First-principles data

Q: What does r2SCAN give for Tl3CeF7 (space group Cm)?
A: The mean Bader basin volume (Tl) is 30.2 Å³, the mean Bader basin volume (Ce) is 15.5 Å³ and the mean Bader basin volume (F) is 15.9 Å³.

Q: What does r²SCAN+rVV10 give for C18H14ClNO4 (space group P-1)?
A: The mean Bader basin volume (C) is 9.3 Å³, the mean Bader basin volume (H) is 6.0 Å³, the mean Bader basin volume (O) is 16.4 Å³, the mean Bader basin volume (N) is 11.7 Å³ and the mean Bader basin volume (Cl) is 30.5 Å³.

Q: What does r²SCAN+rVV10 give for Cs2TlBi2 (space group C2/c)?
A: The mean Bader basin volume (Cs) is 42.4 Å³, the mean Bader basin volume (Tl) is 38.1 Å³ and the mean Bader basin volume (Bi) is 49.1 Å³.

Task: estimate the r2SCAN result for Pd2Pt8Zn (space group C2/m).
Answer: mean Bader basin volume (Pd) 13.9 Å³, mean Bader basin volume (Pt) 16.0 Å³ and mean Bader basin volume (Zn) 9.6 Å³

Task: estimate the r²SCAN+rVV10 result for C6H12MnN8O2 (space group C2/c).
Answer: mean Bader basin volume (Mn) 9.8 Å³, mean Bader basin volume (C) 9.0 Å³, mean Bader basin volume (O) 17.3 Å³, mean Bader basin volume (N) 14.2 Å³ and mean Bader basin volume (H) 5.2 Å³

Task: estimate the r2SCAN result for Sr2Zn5Sn3 (space group Ibam).
Answer: mean Bader basin volume (Sr) 20.1 Å³, mean Bader basin volume (Zn) 19.6 Å³ and mean Bader basin volume (Sn) 30.6 Å³

Q: What does r2SCAN give for Fe2Sn (space group Pnma)?
A: The mean Bader basin volume (Fe) is 13.1 Å³ and the mean Bader basin volume (Sn) is 18.9 Å³.

Q: What does r2SCAN give for IrP3O9 (space group Cc)?
A: The mean Bader basin volume (Ir) is 13.5 Å³, the mean Bader basin volume (P) is 2.8 Å³ and the mean Bader basin volume (O) is 14.9 Å³.

Task: estimate the r2SCAN result for BiAlCrO6 (space group P42nm).
Answer: mean Bader basin volume (Bi) 12.3 Å³, mean Bader basin volume (Al) 3.3 Å³, mean Bader basin volume (Cr) 6.8 Å³ and mean Bader basin volume (O) 12.1 Å³

Task: estimate the r2SCAN result for Ni12GaSi3 (space group P4/mmm).
Answer: mean Bader basin volume (Ni) 10.5 Å³, mean Bader basin volume (Ga) 10.8 Å³ and mean Bader basin volume (Si) 10.7 Å³

Task: estimate the r2SCAN result for filled skutterudite PrOs4As12.
Answer: mean Bader basin volume (Pr) 19.8 Å³, mean Bader basin volume (Os) 18.3 Å³ and mean Bader basin volume (As) 18.5 Å³

Task: estimate the r2SCAN result for BaCaPtO3 (space group C2/m).
Answer: mean Bader basin volume (Ba) 22.6 Å³, mean Bader basin volume (Ca) 12.0 Å³, mean Bader basin volume (Pt) 17.9 Å³ and mean Bader basin volume (O) 13.4 Å³

Q: What does r2SCAN give for MoAgZn2 (space group P4/mmm)?
A: The mean Bader basin volume (Mo) is 16.4 Å³, the mean Bader basin volume (Ag) is 16.8 Å³ and the mean Bader basin volume (Zn) is 13.3 Å³.

Task: estimate the r2SCAN result for YbAg2Si2 (space group I4/mmm).
Answer: mean Bader basin volume (Yb) 16.4 Å³, mean Bader basin volume (Ag) 19.2 Å³ and mean Bader basin volume (Si) 18.9 Å³

Task: estimate the r2SCAN result for K4RaU3O12 (space group R-3m).
Answer: mean Bader basin volume (K) 19.5 Å³, mean Bader basin volume (Ra) 26.7 Å³, mean Bader basin volume (U) 14.4 Å³ and mean Bader basin volume (O) 16.2 Å³

Task: estimate the r²SCAN+rVV10 result for CaLa2N (space group R3m).
Answer: mean Bader basin volume (Ca) 34.8 Å³, mean Bader basin volume (La) 32.2 Å³ and mean Bader basin volume (N) 16.1 Å³

Task: estimate the r²SCAN+rVV10 result for (O2)SnF5 (space group C2).
Answer: mean Bader basin volume (Sn) 9.3 Å³, mean Bader basin volume (O) 11.3 Å³ and mean Bader basin volume (F) 15.2 Å³

Q: What does r2SCAN give for Pa3P4 (space group I-43d)?
A: The mean Bader basin volume (Pa) is 19.5 Å³ and the mean Bader basin volume (P) is 21.0 Å³.

Task: estimate the r²SCAN+rVV10 result for Sr6Sn2ON (space group Fm-3m).
Answer: mean Bader basin volume (Sr) 20.5 Å³, mean Bader basin volume (Sn) 57.3 Å³, mean Bader basin volume (O) 17.5 Å³ and mean Bader basin volume (N) 20.1 Å³

Task: estimate the r2SCAN result for NaCuSe3 (space group C2/c).
Answer: mean Bader basin volume (Na) 10.9 Å³, mean Bader basin volume (Cu) 13.2 Å³ and mean Bader basin volume (Se) 31.1 Å³

Q: What does r2SCAN give for PtAu2 (space group I4/mmm)?
A: The mean Bader basin volume (Pt) is 16.7 Å³ and the mean Bader basin volume (Au) is 16.7 Å³.

Q: What does r2SCAN give for BaMgPd (space group Pnma)?
A: The mean Bader basin volume (Ba) is 29.4 Å³, the mean Bader basin volume (Mg) is 12.1 Å³ and the mean Bader basin volume (Pd) is 41.7 Å³.

Task: estimate the r2SCAN result for Cu3Si (space group Pmmm).
Answer: mean Bader basin volume (Cu) 11.3 Å³ and mean Bader basin volume (Si) 13.2 Å³

Q: What does r²SCAN+rVV10 give for scandium sesquitelluride (space group C2/m)?
A: The mean Bader basin volume (Sc) is 11.7 Å³ and the mean Bader basin volume (Te) is 41.6 Å³.

Task: estimate the r²SCAN+rVV10 result for C14H14BrNO2 (space group Cc).
Answer: mean Bader basin volume (C) 9.3 Å³, mean Bader basin volume (H) 6.6 Å³, mean Bader basin volume (O) 19.3 Å³, mean Bader basin volume (N) 11.7 Å³ and mean Bader basin volume (Br) 35.7 Å³

Q: What does r2SCAN give for Ca5(PO4)3 (space group P63/m)?
A: The mean Bader basin volume (Ca) is 13.1 Å³, the mean Bader basin volume (P) is 2.8 Å³ and the mean Bader basin volume (O) is 15.0 Å³.

Q: What does r²SCAN+rVV10 give for anti-Ruddlesden-Popper Ba4Sb2O (space group I4/mmm)?
A: The mean Bader basin volume (Ba) is 29.3 Å³, the mean Bader basin volume (Sb) is 58.5 Å³ and the mean Bader basin volume (O) is 17.1 Å³.

Task: estimate the r2SCAN result for CaMg15In4 (space group P4/mmm).
Answer: mean Bader basin volume (Ca) 16.4 Å³, mean Bader basin volume (Mg) 14.7 Å³ and mean Bader basin volume (In) 56.2 Å³

Task: estimate the r2SCAN result for NbNi2B2 (space group Cmc21).
Answer: mean Bader basin volume (Nb) 11.9 Å³, mean Bader basin volume (Ni) 10.1 Å³ and mean Bader basin volume (B) 8.2 Å³

Q: What does r2SCAN give for Na3LaBi2S6 (space group C2/m)?
A: The mean Bader basin volume (Na) is 9.6 Å³, the mean Bader basin volume (La) is 21.1 Å³, the mean Bader basin volume (Bi) is 21.9 Å³ and the mean Bader basin volume (S) is 33.3 Å³.

Q: What does r²SCAN+rVV10 give for C6H8O3 (space group P21/c)?
A: The mean Bader basin volume (C) is 7.4 Å³, the mean Bader basin volume (H) is 5.3 Å³ and the mean Bader basin volume (O) is 17.3 Å³.

Task: estimate the r2SCAN result for Sc2IrPt (space group P4/mmm).
Answer: mean Bader basin volume (Sc) 9.8 Å³, mean Bader basin volume (Ir) 24.8 Å³ and mean Bader basin volume (Pt) 24.2 Å³